DFT results

Compound; Case; Method; Remark; Mean V nearest-neighbour bond length [angstrom]; V displacement from the substitutional site [angstrom]; Average first-shell distance around the replaced atom in the undoped lattice [angstrom]
2H-WSe2 (P63/mmc) with V on 4.17% of the W sites (6.7×10²⁰ cm⁻³); bulk layered crystal, periodic array of neutral dopants, at the undoped r2SCAN+rVV10 lattice, site symmetry -6m2; r2SCAN+rVV10; not checked against measurements; 2.484; 0.00; 2.533